crystal; symmetry; system; theory; result; lab value
AlB2; P6/mmm; -; DFT (PBEsol); "lattice parameter a 3.000 angstrom; unit-cell parameter c 3.266 angstrom; mass density 3.170 g cm⁻³; mean NN distance 1.948 angstrom"; a = 3.005 Å (hexagonal), density 3.19 g/cm³ (298 K)
In3AlAs3Sb; Pmm2, #25; at p = 0.5 GPa; DFT (PBEsol); lowest zone-center optical phonon frequency (negative if imaginary) 37.81 cm^-1; -